{"formula": "wurtzite aluminum nitride", "case": "point defect Na_Al, charge +1, spin 3/2, about C3v symmetry, nucleus: Al with 4 N at 1.87 to 1.91 Å, 1.91 Å from the atom with the most spin, mean of 3 alike", "xc": "r²SCAN on HSE06 geometries", "e²qQ/h of ²⁷Al [MHz]": 5.53, "N↑ − N↓ in the atom's Voronoi cell [electrons]": -0.001}